Calculated properties

DFT-HSE06 predicts that ScPt2Ag in No. 139 (lattice fixed to that of ScPt2Zn) has a density of states within about 0.2 eV of the Fermi energy of 0.239 states/eV per atom and an average Fermi velocity of 8.002 10⁵ m/s.
LDA (VWN) predicts that Sn2PtS3Te3 in No. 156 has a density of states within about 0.2 eV of the Fermi energy of 0.295 states/eV per atom.
BEEF-vdW predicts that antiperovskite Mn3CuN in Pm-3m (remark: not the ground state) has a density of states within about 0.2 eV of the Fermi energy of 0.698 states/eV per atom, a near-E_F spin polarization of 11.02 % and a largest local spin magnetic moment μ_spin of 3.146 Bohr magnetons. Experiment gives Mn3CuN (tetragonal, P4/mmm) an ordered moment of 2.85 μB (for Mn, Mn I and II sites, approximate).
HISS+SOC predicts that LaSnN in No. 129 has a density of states within about 0.2 eV of the Fermi energy of 0.635 states/eV per atom.
HISS+SOC predicts that Ta3In in No. 123 (under biaxial strain of +2.4% in the (100) plane, other dimensions fixed) has a density of states within about 0.2 eV of the Fermi energy of 0.505 states/eV per atom, an average Fermi velocity of 3.908 10⁵ m/s, an energy difference ΔE with respect to the unstrained lattice of 24.68 meV atom⁻¹ and a half-trace of the in-plane stress tensor (compression negative) of 8.283 GPa.
MGGAC predicts that PdNiGe in P4/nmm (+0.75% biaxial strain in the (110) plane) has a density of states within about 0.2 eV of the Fermi energy of 0.168 states/eV per atom.
DFT-r2SCAN predicts that LaZnGa in P4/nmm has a density of states within about 0.2 eV of the Fermi energy of 0.661 states/eV per atom, a direction-averaged Drude plasma frequency of 3.400 eV, an ab-plane unscreened plasma frequency of 3.933 eV, a c-axis Drude plasma frequency of 1.935 eV, an orientation-averaged ρλ product of 24.32 10⁻¹⁶ Ω m² and an ab-plane ρ × λ of 19.03 10⁻¹⁶ Ω m².
r²SCAN+SOC gives SnPbSi in No. 164 a density of states within about 0.2 eV of the Fermi energy of 0.182 states/eV per atom.
optB86b-vdW gives Hf2PdAg in Fm-3m a density of states within about 0.2 eV of the Fermi energy of 1.102 states/eV per atom and an average Fermi velocity of 3.770 10⁵ m/s.
DFT-HSE06 predicts that Ti6GaSb in No. 200 has a density of states within about 0.2 eV of the Fermi energy of 1.088 states/eV per atom.
AM05 predicts that WTa2Pt in P4/mmm has a density of states within about 0.2 eV of the Fermi energy of 0.788 states/eV per atom and an average Fermi velocity of 3.947 10⁵ m/s.
DFT-HSE06 predicts that NiGe in No. 198 has a density of states within about 0.2 eV of the Fermi energy of 0.244 states/eV per atom.
DFT-HSE06 predicts that TiRu5 in No. 189 has a density of states within about 0.2 eV of the Fermi energy of 0.915 states/eV per atom.
r²SCAN+SOC gives SrPd2In in P63/mmc (+1% uniaxial strain along [11-20]) a density of states within about 0.2 eV of the Fermi energy of 0.463 states/eV per atom, an energy difference ΔE with respect to the unstrained lattice of 0.517 meV atom⁻¹ and a uniaxial stress (tension positive) of 0.812 GPa.
DFT-HSE06 predicts that Y2Ni2Si in No. 71 has a density of states within about 0.2 eV of the Fermi energy of 0.484 states/eV per atom.
rev-vdW-DF2 predicts that CsCl-type VRu ((110) biaxial strain, ε = +3%) has a density of states within about 0.2 eV of the Fermi energy of 1.844 states/eV per atom, an average Fermi velocity of 2.742 10⁵ m/s, an energy difference ΔE with respect to the unstrained lattice of 26.03 meV atom⁻¹ and a half-trace of the in-plane stress tensor (compression negative) of 9.471 GPa.
optB86b-vdW predicts that ZrSn2 in Fddd has a density of states within about 0.2 eV of the Fermi energy of 0.365 states/eV per atom.
HISS predicts that TiAg2Sb in No. 123 (lattice fixed to that of TiCu2Sb) has a density of states within about 0.2 eV of the Fermi energy of 0.323 states/eV per atom and an average Fermi velocity of 6.046 10⁵ m/s.
DFT-PBEsol predicts that TaNb5 in No. 65 (lattice fixed to that of TaMo5) has a density of states within about 0.2 eV of the Fermi energy of 1.284 states/eV per atom.
LDA+SOC predicts that YCu2In in No. 225 (lattice fixed to that of HfCu2In) has a density of states within about 0.2 eV of the Fermi energy of 0.292 states/eV per atom and an average Fermi velocity of 6.932 10⁵ m/s.
DFT-PBEsol predicts that Rb2NaCaF6 in No. 225 (pressurized to 12 GPa) (remark: doubtful: a missing or small moment may come from starting with too little spin, or none) has a density of states within about 0.2 eV of the Fermi energy of 1.716 states/eV per atom.
DFT-HSE06 predicts that Ta5V in Cmmm (+0.75% biaxial strain in the (010) plane) has a density of states within about 0.2 eV of the Fermi energy of 1.036 states/eV per atom, an energy difference ΔE with respect to the unstrained lattice of 1.507 meV atom⁻¹ and a half-trace of the in-plane stress tensor (compression negative) of 1.663 GPa.
DFT (LDA) predicts that Zr3S3Se2Te in Cm has a density of states within about 0.2 eV of the Fermi energy of 0.115 states/eV per atom.
WC gives MgLaZnIn2 in No. 107 a density of states within about 0.2 eV of the Fermi energy of 0.268 states/eV per atom.
DFT (LDA) predicts that SrMgCdN2 in I4mm has a density of states within about 0.2 eV of the Fermi energy of 0.060 states/eV per atom.
HSE03+SOC gives MgTaAu2 in No. 47 (lattice fixed to that of MgTaIr2) a density of states within about 0.2 eV of the Fermi energy of 0.498 states/eV per atom and an average Fermi velocity of 5.477 10⁵ m/s.
r²SCAN+rVV10 predicts that 1T-ZrTe2 in No. 164 has a density of states within about 0.2 eV of the Fermi energy of 0.223 states/eV per atom and an average Fermi velocity of 3.987 10⁵ m/s.
r²SCAN+rVV10 predicts that Li5AgCu4 in No. 65 (-2.25% [100] uniaxial strain) has a density of states within about 0.2 eV of the Fermi energy of 0.291 states/eV per atom.
vdW-DF predicts that D019 Ni3In ((11-20) biaxial strain, ε = +3%) has a density of states within about 0.2 eV of the Fermi energy of 1.470 states/eV per atom and a largest local spin magnetic moment μ_spin of 0.001 Bohr magnetons.
DFT-HSE06 gives Ga2AlAs3 in P-3m1 (on the lattice of In2AlAs3) a density of states within about 0.2 eV of the Fermi energy of 0.496 states/eV per atom.
DFT-HSE06 predicts that ZrP2 in No. 191 has a density of states within about 0.2 eV of the Fermi energy of 0.481 states/eV per atom and an average Fermi velocity of 8.691 10⁵ m/s.
DFT-r2SCAN gives TiIn in No. 51 (remark: doubtful: the average over energy may be far from the value at the Fermi level itself, and can even change the other way) a density of states within about 0.2 eV of the Fermi energy of 0.965 states/eV per atom.